Q: What does LAK on r2SCAN geometries give for an O atom (bonded to 3 Ga; 3.96 Å from the defect) at an O vacancy (charge 0; the missing O was bonded to 1 In and 2 Zn; nearest metals Zn at 1.9 Å, In at 1.9 Å, Zn at 2.3 Å, Ga at 2.8 Å and Ga at 3.0 Å) in amorphous InGaZnO4 (remark: such values missed their lab check; a learned potential made the glass)?
A: The ¹⁷O C_Q is 4.91 MHz.